Calculated properties

## Rh(111) (clean surface), surface Rh atom (bonded to 9 Rh, and to W of the adsorbate; level with the adsorbate-free surface's top heavy atom) beside reacted W(CO)6 (split into C4O4W (on Rh) and 2 × CO (on Rh)), adsorbate coverage of 1.01 per nm²
r²SCAN ΔSCF on r²SCAN+rVV10 geometries results
remark: its lab check passed, but had no case like this; other products may be lower
core-level Rh 3d5/2 binding energy (from the Fermi level, calibrated to one measured line): 307.13 eV
core-level Rh 3d5/2 binding-energy shift (relative to the substrate's own line): -0.09 eV
initial-state part of the Rh 3d5/2 shift (relative to the substrate's own line): -0.23 eV
final-state (screening) part of the Rh 3d5/2 shift (relative to the substrate's own line): 0.14 eV